{"compound": "amorphous indium-zinc oxide (1:3 In:Zn)", "system": "Zn atom (bonded to 4 O; to 5 O without the defect; 3.90 Å from the defect) at an O vacancy holding two H (charge +2; as one H on metal and a hydroxyl; the missing O was bonded to 1 In and 3 Zn; nearest metals Zn at 1.9 Å, Zn at 1.9 Å, In at 2.4 Å, Zn at 2.5 Å and Zn at 3.0 Å)", "method": "LAK on r²SCAN geometries", "remark": "such values missed their lab check; a learned potential made the glass; the sign means little, as η is near 1", "C_Q(⁶⁷Zn) [MHz]": 18.4}